Calculated properties

O interstitial near the amorphous SiO2/amorphous InGaZnO4 interface, 2.9 Å into the amorphous InGaZnO4 from interface 2, bonded to 2 O + 1 Zn at charge +2, bonded to 1 In + 1 Si + 2 Zn at charge -2; HSE06 (remark: one site in one model; the glass itself may hold the carrier; its depth differs with its charge; this method missed its lab check); (+2/+1) charge transition level above the a-InGaZnO4 VBM 0.74 eV; trap level (+2/+1) below E_C of a-InGaZnO4 1.89 eV; (+2/+1) charge transition level above the a-SiO2 VBM 1.91 eV; trap level (+2/+1) below E_C of a-SiO2 5.57 eV
W-on-Ga substitutional defect near the amorphous Al2O3/amorphous InGaZnO4 heterointerface, 2.4 Å into the amorphous InGaZnO4 from interface 1; HISS (remark: one site in one model; the glass itself may hold the carrier; the same calculation in HSE06 missed its lab check); (+3/+2) charge transition level above the a-InGaZnO4 VBM 3.12 eV
H interstitial near the amorphous HfO2/amorphous InGaZnO4 interface, 5.4 Å into the amorphous InGaZnO4 from interface 2, bonded to 1 O at charge +1, bonded to 1 O at charge -1; r2SCAN (remark: one site in one model; a metastable level in HSE06; the glass itself may hold the carrier; the H stays a proton, with its electrons on the stack's own atoms; the same calculation in HSE06 missed its lab check); (0/-1) charge transition level above the a-InGaZnO4 VBM 1.50 eV